Calculated properties

crystal, symmetry, functional, remark, result
SrPbTeO6, "P312, trigonal", DFT (LDA), -, hole effective mass (harmonic mean over directions) 4.236 mₑ
SrCu2GeS3Se, "P1, triclinic", MS0, -, hole effective mass (harmonic mean over directions) 1.135 mₑ
SrCO3, "R3m, rhombohedral", DFT-r2SCAN, -, hole effective mass (harmonic mean over directions) 1.870 mₑ
Sr2HgI4, R-3m, r²SCAN+rVV10, -, hole effective mass (harmonic mean over directions) 0.948 mₑ
gallium aluminum indium nitride (Ga2Al5InN8), "Pm, monoclinic", DFT-PBEsol, -, "hole effective mass (harmonic mean over directions) 0.691 mₑ; Voigt–Reuss–Hill shear modulus 104.1 GPa; Hill-averaged Young's modulus 263.7 GPa; highest zone-center phonon frequency of the computed cell 736.8 cm⁻¹; energy of mixing ΔE_mix (reference states: GaAl3N4 and GaIn3N4, both in space group Pmn21) 21.23 meV per atom; ν_H 0.267"
LiMgAuSe2, Pccm, TASK, -, hole effective mass (harmonic mean over directions) 0.825 mₑ
barium titanium vanadium oxide (BaTiV2O8), "P-3m1, trigonal", DFT-PBEsol, doubtful, hole effective mass (harmonic mean over directions) 2.167 mₑ
Zn8Se5Te3, "P3m1, trigonal", DFT-PBEsol, -, hole effective mass (harmonic mean over directions) 0.267 mₑ; Voigt–Reuss–Hill shear modulus 25.88 GPa; Hill-averaged Young's modulus 67.55 GPa; elastic stiffness c11 94.18 GPa; elastic stiffness c12 42.87 GPa
sodium platinum selenide (NaPt2Se3), "R-3m, rhombohedral", SCAN, -, hole effective mass (harmonic mean over directions) 0.646 mₑ
yttrium scandium indium nitride (YSc2In2N5), "R-3m, rhombohedral", r²SCAN-L, -, hole effective mass (harmonic mean over directions) 0.458 mₑ
strontium lead oxide (Sr6PbO8), "Fm-3m, cubic", mBJ, -, hole effective mass (harmonic mean over directions) 5.958 mₑ
hafnium zirconium titanium sulfide (Hf2ZrTiS8), "Pm, monoclinic", GLLB-SC, -, hole effective mass (harmonic mean over directions) 0.395 mₑ